With SevenNet-l3i5 (machine-learned potential), we obtain for TaSiC2 (P-4m2) an incompressibility of 188 GPa.

Calculations on CdZn2Te3 (Cm) (Cm order with 44% unlike pairs) with PET-OMat-S (machine-learned potential) yield an incompressibility of 39 GPa.

Calculations on WSi3C4 (P3m1) with PET-MAD-S 1.6 (machine-learned potential) (remark: doubtful: the cell is unstable against strain in DFT) yield an incompressibility of 223 GPa.

Calculations on GaAs with DFT (PBE) yield an incompressibility of 61 GPa. Experimentally, it has a bulk modulus of 75.5 GPa (zincblende, 300 K).

With DFT (PBEsol), we obtain for Al2AsSb (P-4m2) an incompressibility of 62 GPa.

With GFN1-xTB (tight binding), we obtain for CuPt-ordered AlGaAs2 (R3m) an incompressibility of 61 GPa.

Calculations on TaCu (P4/mmm) with PBE+rVV10L yield an incompressibility of 182 GPa.

Calculations on In4Ga2N3As3 (Cm) with PET-OMAD-S (machine-learned potential) yield an incompressibility of 86 GPa.